the reaction cyclo[C(C)CHCHC(CC)CHCH]* → cyclo[C(C)CCHC(CC)CHCH]* + H* on Ru(0001) / optB88-vdW//rev-vdW-DF2 (remark: not checked against measurements) / reaction energy (each species adsorbed separately): 0.49 eV
OH-functionalized amorphous SiO2 at 4.1 OH/nm², etch step (*O)Si(OH)3 + H2O(g) + H2O(g) → *OH + H2O(g) + Si(OH)4(g) (H2O breaking the last Si-O back bond, with a second H2O as the proton's relay; once the site has reacted with 2 H2O), reaction site: Si, initial bonds to O: 1.61, 1.61, 1.63 and 1.65 Å, bond broken: 1.63 Å, cell area: 1.45 nm² / r2SCAN+rVV10 (remark: one patch of a glass that a learned potential made; one site of one small amorphous model; the surface is metastable, as it has a lower form) / lower bound on the transition state's imaginary frequency: 216 cm-1
InGaZnO4 in the amorphous state, Ga atom (bonded to 4 O; 3.14 Å from the defect) at an O vacancy (charge 0; the missing O was bonded to 2 Ga and 1 Zn; nearest metals Ga at 1.3 Å, Zn at 1.9 Å, Ga at 2.5 Å, Ga at 3.1 Å and Zn at 3.4 Å) / r²SCAN (remark: such values missed their lab check; a learned potential made the glass; the sign means little, as η is near 1) / quadrupole coupling C_Q of ⁷¹Ga: 17.5 MHz / field-gradient asymmetry η: 0.93
aqueous cleavage of the Si-O bond of SiF2-O in the ring SiF2O(SiH2O)4 (a cluster model of SiO2) by water (helped by H3PO4), 3 additional explicit H₂O, etchant at 1 mol L⁻¹, associative reaction path / ωB97M-V/C-PCM//B3LYP-D4 (remark: this method missed its lab check; in ωB97M-V/SMD it lies below a neighboring minimum, so is no barrier from that side) / Gibbs energy of the second transition state relative to the separated reactants (H transfer, 25 °C): 46.2 kJ/mol